{"formula": "Mn₂EuSb₂", "sg": "P3m1", "case": "under 6 GPa pressure", "xc": "PBE", "remark": "doubtful", "density of states within about 0.2 eV of the Fermi level [states/eV per atom]": 0.876, "spin polarisation near the Fermi level [%]": 48.11}